Computed values

1. strontium iron niobate (P4/mbm): r²SCAN+U largest atomic moment 3.90 μB, magnetisation 0.00 T, lead of parallel spins over the best other order -220 meV per magnetic atom
2. NaScTiF6 (P-31c): r2SCAN (remark: the magnetic order is undecided) largest atomic moment 1.34 μB, magnetisation 0.19 T, lead of parallel spins over the best other order 0.0 meV per magnetic atom
3. Ag2Mn3O8 (R-3m): r²SCAN+U largest atomic moment 2.72 μB, magnetisation 0.55 T, size of the spin polarisation at Fermi level 74 %, lead of parallel spins over the best other order 54 meV per magnetic atom
4. KCo2O4 (I-4): r²SCAN+U largest atomic moment 2.87 μB, magnetisation 0.10 T, lead of parallel spins over the best other order -452 meV per magnetic atom